First-principles data

## CrI3 (Pm-3m)
optB86b-vdW+U results
net magnetization: 1.01 μB per atom
measured: CrI3 (hexagonal): saturation moment per atom 0.775 μB